Simulation summary

Calculations on H2 adsorbed on amorphous Si3N4 with 4.3 NH2 and 4.3 NH per nm², carrying the product of Mo(PhEt)2 → Mo(PhEt)* + PhEt (1.16 nm² supercell) with r²SCAN+rVV10 (remark: not checked against measurements; one patch of a glass that a learned potential made; the precursor's own reaction is doubtful; the slab has a lower form) yield an E_ads of the molecule (negative = bound) of -0.12 eV.
With optB88-vdW//r²SCAN+rVV10, we obtain for methoxo(methyl)bis(methylcyclopentadienyl)hafnium adsorbed on a full inhibitor layer of bis(dimethylamino)dimethylsilane (bound by SiMe2(NMe2)2 + H* → SiC4H12N* + C2H7N; 2.1 per nm²), less one molecule per cell, on amorphous SiO2 with 4.1 OH per nm² (1.45 nm² cell) (remark: not checked against measurements; one patch of a glass that a learned potential made; the reference layer relaxed to a lower form; the slab has a lower form) an E_ads of the molecule (negative = bound) of -1.25 eV.
With optB88-vdW//r²SCAN+rVV10, we obtain for Mo(CO)6 adsorbed on bare Mo(110) slab (1.12 nm² supercell) (remark: not checked against measurements; the adsorbed molecule has a nearly broken bond) an E_ads of the molecule (negative = bound) of -4.51 eV.
With r²SCAN+rVV10, we obtain for Mo(CO)6 adsorbed on a full inhibitor layer of benzenethiol (bound by PhSH + OH* → C6H5S* + H2O; 2.7 per nm²), less one molecule per cell, on a-Al₂O₃ (7.2 OH/nm²) (1.11 nm² supercell) (remark: not checked against measurements; a better pose may have been missed; one patch of a glass that a learned potential made; the slab has a lower form) an E_ads of the molecule (negative = bound) of -0.71 eV.
With optB88-vdW//r²SCAN+rVV10, we obtain for bis(cyclopentadienyl)ruthenium adsorbed on Cu₂O(100) with 5.6 bridging OH per 100 Å² (model for the native oxide on copper) (1.43 nm² supercell) (remark: not checked against measurements) an E_ads of the molecule (negative = bound) of -0.86 eV.
With r²SCAN+rVV10, we obtain for HfCl4 adsorbed on a full inhibitor layer of thiophene (bound by thiophene → C4H4S*; 2.5 per nm²), less one molecule per cell, on bare Ru(0001) slab (1.57 nm² supercell) (remark: not checked against measurements) an E_ads of the molecule (negative = bound) of -1.83 eV.
With r²SCAN+rVV10, we obtain for butanethiol adsorbed on a-HfO₂ (6.7 OH/nm²) (1.19 nm² supercell) (remark: not checked against measurements; one patch of a glass that a learned potential made) an E_ads of the molecule (negative = bound) of -1.11 eV.
Calculations on trimethoxy(propyl)silane adsorbed on bare Cu(111) (1.48 nm² cell) with rev-vdW-DF2//r²SCAN+rVV10 (remark: this method missed its lab check on desorption) yield an E_ads of the molecule (negative = bound) of -0.89 eV.
With r²SCAN+rVV10, we obtain for HfCl4 adsorbed on a full inhibitor layer of butylamine (bound by BuNH2 → C4H10N* + ½ H2; 6.1 per nm²) on bare W(110) slab (1.48 nm² supercell) (remark: not checked against measurements) an E_ads of the molecule (negative = bound) of -0.34 eV.
With optB88-vdW//r²SCAN+rVV10, we obtain for methoxo(methyl)bis(methylcyclopentadienyl)hafnium adsorbed on a-TiO₂ (4.1 OH/nm²) (1.46 nm² supercell) (remark: not checked against measurements; one patch of a glass that a learned potential made) an E_ads of the molecule (negative = bound) of -1.68 eV.
With ωB97M-V//r²SCAN+rVV10, we obtain for MoO2Cl2 adsorbed on a full inhibitor layer of trimethoxy(propyl)silane (bound by Si(nPr)(OMe)3 + H* → SiC5H13O2* + CH4O; 1.6 per nm²) on a-Ta₂O₅ (4.7 OH/nm²) (1.27 nm² supercell) (remark: not checked against measurements; one patch of a glass that a learned potential made; the slab has a lower form) an E_ads of the molecule (negative = bound) of -0.94 eV.
With ωB97M-V//r²SCAN+rVV10, we obtain for MoO2Cl2 adsorbed on a full inhibitor layer of butylphosphonic acid (bound by BuPO3H2 + OH* → PC4H10O3* + H2O; 4.5 per nm²) on hydroxylated m-ZrO₂(-111) slab carrying 4.5 bridging OH per nm² (1.33 nm² supercell) (remark: not checked against measurements; the reference layer relaxed to a lower form) an E_ads of the molecule (negative = bound) of -0.56 eV.
Calculations on butyltrihydroxysilane adsorbed on TiN(100) (clean surface) (1.16 nm² supercell) with RPBE//r²SCAN+rVV10 (remark: not checked against measurements) yield an E_ads of the molecule (negative = bound) of 0.21 eV.